Calculations on thermal ALD of Mo on Mo(110) from Mo(N(CH3)2)4, then NH3, then H2 (doses: 10 Pa for 2 s then 100 Pa for 10 s then 100 Pa for 10 s, with 5 s purges) with a mean-field microkinetic model on optB88-vdW//rev-vdW-DF2 (worse than guessing on published processes) (remark: this model missed its lab check; the model has no sink for the precursor's carbon, so any that stays limits growth; saturation is unsure, as dense layers rebuild the surface; no growth of Mo, with solid MoC favoured; that may be false, as this functional puts deposition too far uphill) yield a net Mo loading per cycle at T = 400 °C of 0.048 atoms/nm². Calculations on thermal ALD of MoSi2 on Si-terminated hexagonal MoSi2(10-11) from MoO2Cl2, then SiH4, then H2 (doses: 10 Pa for 2 s then 100 Pa for 10 s then 100 Pa for 10 s, with 5 s purges) with a mean-field microkinetic model on r²SCAN+rVV10//rev-vdW-DF2 (worse than guessing on published processes) (remark: this model missed its lab check; some by-products' volatility is assumed; saturation is unsure, as dense layers rebuild the surface; no growth of MoSi2, with solid SiO2 favoured; that may be false, as this functional puts deposition too far uphill) yield a net Mo loading per cycle at T = 100 °C of 0.00 atoms/nm², a net Si loading per cycle at T = 100 °C of 0.00 atoms/nm², a net Mo loading per cycle at T = 200 °C of 0.00 atoms/nm², a net Si loading per cycle at T = 200 °C of 0.00 atoms/nm², a net Mo loading per cycle at T = 300 °C of 0.00 atoms/nm² and a net Si loading per cycle at T = 300 °C of 0.00 atoms/nm². With a mean-field microkinetic model on rev-vdW-DF2 (worse than guessing on published processes), we obtain for thermal AB-cycle ALD of Mo3Si (A = MoF6, B = SiH3N(CH3)2) on Si-terminated Mo3Si(110) (doses: 10 Pa for 2 s then 100 Pa for 10 s, with 5 s purges) (remark: this model missed its lab check; some by-products' volatility is assumed; saturation is unsure, as dense layers rebuild the surface; self-limited growth, off the film's composition, with solid C favoured; the amount may depend on the film's assumed reach) a net Mo loading per cycle at T = 300 °C of 16 atoms/nm², a net Si loading per cycle at T = 300 °C of 31 atoms/nm², a net Mo loading per cycle at T = 400 °C of 14 atoms/nm² and a net Si loading per cycle at T = 400 °C of 28 atoms/nm².